CH3CH2OH* dissociation to CH2CH2OH* + H* at the (110) surface of molybdenum
functional: optB88-vdW//rev-vdW-DF2
remark: not checked against measurements
ΔEr (each adsorbed species calculated separately): -0.47 eV

Si(100)-(2×1) with one Si–NH2 and one Si–H per dimer and all Si–NH2 sites along the same edge of the row, full inhibitor layer of butanethiol (bound by BuSH + NH2* → C4H9S* + NH3), 1.18 nm² cell, 3.4 molecules per nm²
functional: r²SCAN+rVV10
remark: this layer may not form
widest opening diameter with the most weakly bound molecule removed: 3.3 angstrom
fractional coverage based on van der Waals radii: 0.92
largest opening diameter: 0.7 angstrom
mean height of the topmost atoms of the molecules above the surface: 4.2 angstrom

InNiY in P-62m, r2SCAN structure
functional: r2SCAN meta-GGA
average carrier speed at the Fermi level: 4.15 ×10⁵ m/s

bare Cu(111) surface, ordered monolayer of the carboxylic acid C12H24O2 (R-COOH → RCOO* + ½ H2, R = undecyl)
functional: r²SCAN+rVV10 on rev-vdW-DF2 geometries
remark: not checked against measurements; a small difference, which magnifies errors
grafting energy per additional molecule between grafting densities of 3.64 and 4.55 nm⁻² (negative = favourable): -1.8 eV
grafting energy per additional molecule between grafting densities of 4.55 and 5.21 nm⁻² (negative = favourable): -1.9 eV

gaseous GeOBr2⁺, doublet, cation of: dibromooxogermanium
functional: ωB97X-D3(BJ)
vibrational zero-point energy: 0.120 eV

amorphous SiO2 with 4.1 OH per nm², reaction O-H* + HfI4 → O-HfI3* + HI at a full inhibitor layer of acetic acid (bound by AcOH + OH* → C2H3O2* + H2O; 3.4 per nm²), less one molecule per cell,, 1.45 nm² cell, gas at 10 Pa
functional: transition-state theory on HSE06-D3(BJ)//r²SCAN+rVV10
remark: not checked against measurements; an unconfirmed saddle; one patch of a glass that a learned potential made; the slab has a lower form; with estimated vibrations
activation energy for reaction out of the adsorbed state from the Arrhenius equation at 250 °C: 0.57 eV
log10(k/s⁻¹) from the adsorbed state at 250 °C: 7.6
lg(k_rev/s⁻¹), T = 250 °C: 8.7
base-10 logarithm of the reactive sticking coefficient, 250 °C: 0.0

BP in F-43m, hexagonal stacking band of 4 layers on (111), both faces together
functional: r2SCAN meta-GGA
excess volume per unit fault area, ΔV/A: 0.107 angstrom
−eΔφ across the fault, going toward the cation face (φ = electrostatic potential): -0.197 eV

Si0.5Ge0.5(100)-(2×1), with one H on each dimer atom, after adsorbing 0.8 HF per nm², 1.23 nm² cell
functional: r²SCAN+rVV10
remark: a rebuilt layer, which a real surface needn't reach; from a provisional projection; one random arrangement of the alloy
mean F-Si ICOHP for added F bonded to 1 Si: -7.80 eV
mean F-Si bond order (ICOBI) for added F bonded to 1 Si: 0.64

the reaction Sc(cyclo[CCHCHCHCH])CpCl* → ScCpCl* + cyclo[CCHCHCHCH]* on Al/Sc-terminated Al3Sc(111)
functional: RPBE//rev-vdW-DF2
activation energy from the adsorbed reactant: 0.49 eV

aqueous conversion of [Cu(C2H4NO2)(H2O)3]⁺ (square pyramidal, doublet, ligand bound by 1 O on N and 1 carbonyl O, protonated at amide N) to [Cu(C2H4NO2)(H2O)2]⁺ (square planar, doublet, ligand bound by 1 O on N and 1 carbonyl O, protonated at amide N), balanced by liquid water; ligand, in any protonation state: acetohydroxamate
functional: LC-ωPBE-D3(BJ)/SMD//B3LYP-D4 with no outer waters
remark: not checked against measurements
Gibbs energy change under standard-state conditions at 25 °C: 3.4 kJ/mol

iridium on the aluminum sublattice at the asymmetric Σ75 boundary between (3 -4 0) and (2 -11 10) grains of CsCl-type IrAl misoriented by 52.2°, lowest arrangement found, 1.49 antisite atoms per nm²
functional: PBEsol+SOC + Landauer transport
remark: the same calculation in r2SCAN missed its lab check on pure metals' clean boundaries; a lower structure may exist; may not be converged
resistance–area product (RA): 8.83 fΩ m²
mean electron reflectance with the (3 -4 0) grain as the incident side: 72.9 %
mean electron reflectance with the (2 -11 10) grain as the incident side: 73.2 %
Landauer G/A: 0.08268 ×10¹⁵ S/m²

bimolecular gas-phase insertion step SiF2 + Al(CH3)2Cl → Al(SiF2CH3)(CH3)Cl
functional: ωB97X-D3(BJ)
Hirshfeld partial charge on Al in the reaction product: 0.48 e
Hirshfeld partial charge on Si in the reaction product: 0.35 e